Crystal	System	Theory	Remark	C 1s BE (vs. E_vac of the adsorbate-free surface, one-point calibration to experiment) [eV]
Si(100)-(2×1), with one OH and one H on each dimer, and every OH on the same side of the row	C atom (in C6H19AlN3; bonded to 3 H and N; C-N 1.45 Å; one of 4 alike) of reacted Al(NMe2)3 (turned into C6H19AlN3 (with H from the slab, on O)), coverage 0.85 per nm²	HSE06 ΔSCF on r2SCAN+rVV10 geometries	its lab check passed, but had no case like this; the surface is metastable, as it has a lower form; other products may be lower	290.26